Calculated properties

| formula | space group | system | method | result |
|---|---|---|---|---|
| ordered Zr0.75Ti0.25S1.25Se0.75 | P3m1 | - | rVV10 | cell length a 3.693 Å; c 23.73 Å |
| HfTiSn2S8 | P1 | Sb substituting for Sn (site 2 of 2), 1 in 4 | PBE+D3(BJ) | cell length a 3.575 Å; cell parameter along the b axis 6.302 Å; c 12.08 Å; average distance from the dopant site to its 6 nearest neighbors 2.579 Å; per-atom volume change ΔV/V0 0.510 % |